r2SCAN run on Cr2La2C2N (space group No. 12) finished: largest spin moment within a sphere = 1.07 μB
r2SCAN run on Co2KS2 (space group No. 139) finished: largest spin moment within a sphere = 2.20 μB
r2SCAN run on FeCo3Al4 (space group P4/mmm) finished: largest spin moment within a sphere = 2.07 μB
r2SCAN+U run on PuAgTlCl6 (space group No. 163) finished: largest spin moment within a sphere = 3.91 μB
r2SCAN+U run on Co3NiTlO8 (space group No. 12) finished: largest spin moment within a sphere = 1.08 μB
r2SCAN run on Gd6Mg23C (space group Fm-3m) finished: largest spin moment within a sphere = 7.11 μB, best other order less best altermagnet = -50 meV per magnetic atom
r2SCAN+U+rVV10 run on Sr2Bi2CuO6 (space group Cccm) finished: largest spin moment within a sphere = 0.51 μB, mean spin splitting in the top 1 eV of filled states = 0.003 eV, mean spin splitting in the bottom 1 eV of empty states = 0.003 eV, best other order less best altermagnet = 0.0 meV per magnetic atom
r2SCAN run on Ag2V3TeS6 (space group Amm2) finished: largest spin moment within a sphere = 0.73 μB
r2SCAN+U+rVV10 run on MnFr2Cl4 (space group No. 139) finished: largest spin moment within a sphere = 4.47 μB
r2SCAN run on OsLi5O6 (space group No. 12) finished: largest spin moment within a sphere = 0.41 μB
r2SCAN run on Mn3Al4 (space group C2/m) finished: largest spin moment within a sphere = 3.38 μB
r2SCAN+U run on CrSbF4 (space group Pmn21) finished: largest spin moment within a sphere = 2.75 μB, best other order less best altermagnet = -30 meV per magnetic atom
r2SCAN run on Hf2CrB2 (space group P4/mbm) finished: largest spin moment within a sphere = 1.84 μB, best other order less best altermagnet = -142 meV per magnetic atom
r2SCAN run on Pu2O2CN2 (space group No. 164) finished: largest spin moment within a sphere = 4.33 μB
r2SCAN run on Ga9Co2La3 (space group No. 71) finished: largest spin moment within a sphere = 1.51 μB
r2SCAN+U run on Fe3OF5 (space group No. 65) finished: largest spin moment within a sphere = 3.86 μB